Calculated properties

Task: estimate the GGA-PBEsol result for CsAuICl2 (Fmmm).
Answer: ΔH$_{f}$ -1.04 eV per atom